DFT results

* isolated Cu adatom at the A-type step (square microfacet) of Au(111): transition-state theory on r²SCAN+rVV10 (remark: this method missed its lab check on barriers) rate per path of descending the step by a hop (25 °C) 320000 s⁻¹, rate per path of descending the step by a hop (100 °C) 7.8e+06 s⁻¹, rate per path of descending the step by a hop (250 °C) 3e+08 s⁻¹, rate per path of descending the step by a hop (400 °C) 2.3e+09 s⁻¹
* isolated Nb adatom at the A-type step (square microfacet) of Pd(111): transition-state theory on r²SCAN+rVV10 with PBEsol's prefactor (remark: this method missed its lab check on barriers; the adatom is metastable, as it's lower once it enters or rearranges the surface; the slab's magnetism may be an artefact) rate per path of descending the step by a hop (25 °C) 1.7e-14 s⁻¹, rate per path of descending the step by a hop (100 °C) 3.2e-09 s⁻¹, rate per path of descending the step by a hop (250 °C) 0.0031 s⁻¹, rate per path of descending the step by a hop (400 °C) 6.5 s⁻¹
* isolated Mo adatom at the A-type step (square microfacet) of Os(0001): transition-state theory on RPBE with r²SCAN+rVV10's prefactor (remark: the same calculation in r2SCAN+rVV10 missed its lab check on barriers) rate per path of descending the step by a hop (25 °C) 3.6e-05 s⁻¹, rate per path of descending the step by a hop (100 °C) 0.10 s⁻¹, rate per path of descending the step by a hop (250 °C) 880 s⁻¹, rate per path of descending the step by a hop (400 °C) 130000 s⁻¹
* isolated Mg adatom at the A-type step (square microfacet) of Zn(0001): transition-state theory on r²SCAN+rVV10 (remark: this method missed its lab check on barriers; only a scale, as the barrier is under 3 kT) rate per path of descending the step by a hop (25 °C) 3.4e+11 s⁻¹, rate per path of descending the step by a hop (100 °C) 4.5e+11 s⁻¹, rate per path of descending the step by a hop (250 °C) 6.3e+11 s⁻¹, rate per path of descending the step by a hop (400 °C) 7.5e+11 s⁻¹